DFT results

Y2BiInTa2O12 [P2/c] by PBEsol => formation energy from the elements -2.61 eV per atom
tetragonal In2Cd8Tl3Te5F11 [#115] by r2SCAN+rVV10 => formation energy from the elements -1.57 eV per atom